First-principles data

According to WC, TaHf$_{4}$C$_{5}$ [I4/mmm, No. 139] has a D(E) averaged from about 0.2 eV below to about 0.2 eV above E$_{F}$ of 0.185 states/eV per atom.